AuRhO2 in P6_3/mmc; HSE12s (remark: without LO-TO splitting); highest Γ-point phonon frequency: 715 cm^-1
CdGaAsTe in R3m; r²SCAN (remark: without LO-TO splitting); highest Γ-point phonon frequency: 221 cm^-1
TiVC in P4/nmm; GGA-PBEsol (remark: without LO-TO splitting); highest Γ-point phonon frequency: 669 cm^-1
chromium gallium carbide (Cr2GaC) in R3m; GGA-PBEsol (remark: without LO-TO splitting); highest Γ-point phonon frequency: 693 cm^-1